Computed values

formula  symmetry  system  method  remark  mean atomic volume [Å^3/atom]
InGa2P3  Cm  +2.25% uniaxial strain along [100]  GFN1-xTB (tight binding)  -  23.7
InScAsI  P-6m2, #187  at 2 GPa  vdW-DF-C09  -  28.7
Nb3AsP2  C2  +2.4% biaxial strain in the (100) plane  PET-OMAD-S (machine-learned potential)  -  16.6
AgAl4  P-6m2, #187  (11-20) biaxial strain, ε = -2%  EAM (force field)  doubtful: it relaxed to a cell whose proportions differ from the given one's by over 8%  16.6